| compound | symmetry | functional | ratio of the largest to the intermediate principal plasma frequency |
|---|---|---|---|
| K4AgSnBi2 | No. 28 | r²SCAN+rVV10 | 3.0 |
| Nb3AsTeI5 | Pm | derived from a sum over the Fermi surface (r²SCAN on LDA's structure, without spin-orbit coupling) | 3.2 |
| K4AgPbBi2 | No. 28 | r²SCAN+rVV10 | 2.9 |
| Ba2SrCrN3 | No. 11 | r²SCAN+rVV10 | 4.0 |